DFT results

We ran DFT (PBEsol) on monoclinic Ga8Si3GeO4 (space group C2) (+3% isotropic strain within the (100) plane) and found that its volume is 17 Å³/atom.